DFT results

gamma-Ge₃N₄ in Fd3̄m, no. 227, uniaxial strain ∥ [001]: +1.5% by PBEsol → mass density 6.445 g/cm^3, nearest-neighbor distance averaged over all atoms 1.932 Å, minimum first-shell distance around N 1.909 Å, maximum first-shell N–neighbour separation r_max 2.016 Å, average lateral strain -0.439 % [expt.: unstrained Ge3N4 (γ, spinel, Fd-3m): density = 6.57 g/cm³]
CdS in P6₃/mmc, no. 194 by PBEsol → mass density 5.999 g/cm^3, nearest-neighbor distance averaged over all atoms 2.714 Å, a-axis length 3.809 Å, unit cell dimension c 6.365 Å, shortest interatomic distance involving Cd 2.714 Å [expt.: CdS (hexagonal, P63mc): density = 4.82 g/cm³ (298 K)]
α-cristobalite GeO2 in P41212 by PBEsol → mass density 3.899 g/cm^3, nearest-neighbor distance averaged over all atoms 1.753 Å, a-axis length 4.981 Å, mean distance d_avg of the 4 nearest atoms from the Ge site 1.754 Å [expt.: a = 4.99, c = 7.06 Å (α-cristobalite type); GeO2 (phase not stated): density = 4.228 g/cm³ (given as specific gravity)]
LiPSe₂ in P4/mmm, no. 123 by PBE → mass density 4.450 g/cm^3, nearest-neighbor distance averaged over all atoms 2.598 Å, a-axis length 3.750 Å, unit cell dimension c 5.197 Å, shortest interatomic distance involving Li 2.598 Å